At the PET-OMat-S (machine-learned potential) level, CaMgS$_{2}$ [Pmmn, orthorhombic] shows an average volume per atom of 22 Å³/atom.